{"formula": "rock-salt BaS", "sg": "Fm-3m", "case": "+2% uniaxial strain along [001]", "xc": "GW (G₀W₀@PBE)", "calculated bandgap [eV]": 3.41, "measured": "unstrained BaS (NaCl type, Fm-3m): band gap = 3.81 eV (single crystal, 2 K, indirect, X conduction band to Gamma valence band)"}
{"formula": "beta-Ge3N4", "sg": "P63/m", "case": "-3% biaxial strain in the (0001) plane", "xc": "CHGNet 0.3.0+D3(BJ) (machine-learned potential)", "E_strain [meV per atom]": 19.48, "average in-plane normal stress (+ tensile, − compressive) [GPa]": -8.267}
{"formula": "tetragonal Ni4Ta4Ge7", "sg": "No. 139", "xc": "DFT-PBE", "volume [Å³/atom]": 14.5}
{"formula": "SnSSe", "case": "atomically thin sheet, biaxial strain ε_∥ = -2%", "xc": "DFT-PBEsol", "E_strain [meV per atom]": 9.262, "avg. in-plane σ_2D (tension > 0) [N/m]": -1.900}